We ran r2SCAN on r2SCAN+rVV10 geometries on a Si atom (bonded to 3 H and N, and to 2 Co of the surface) of intact adsorbed trisilylamine on clean (0001) surface of cobalt (adsorbed at a surface density of 1.19 × 10¹⁴ per cm²) (remark: at best metastable, as a reacted form is lower) and found that its ground-state Bader charge of Si is 2.28 e, its Bader atomic charge q(Si) in the core-hole final state, hole charge counted is 1.24 e and its adsorbate Bader electron gain in the core-hole state (overstates charge transfer) is 1.07.